Computed values

Formula & Space group & Method & Remark & Mixing energy relative to BN and GaN in the F$\bar{4}$3m structure [meV atom⁻¹] \\
\hline
Ga3BN4 & P-43m & WC & doubtful: it includes the strain energy of another functional's geometry & 191.8 \\